Simulation summary

- rhombohedral NaHS [#160], antimony atom occupying a sulfur lattice site, 1 of 12 replaced: r2SCAN total spin magnetic moment of the cell 1 μ_B
- (11-20) trigonal PdNiIn2Bi surface [#156], 6.7 Å thick layer: r2SCAN specific surface energy 0.70 J/m2
- rhombohedral BaZnAl2 [#166]: OFR2 calculated band gap 0.00 eV
- (010) orthorhombic AuAsTe surface [#62], 9.0 Å thick layer: HSE06 (remark: doubtful: this k-mesh is coarse for a metal) ionization potential 4.99 eV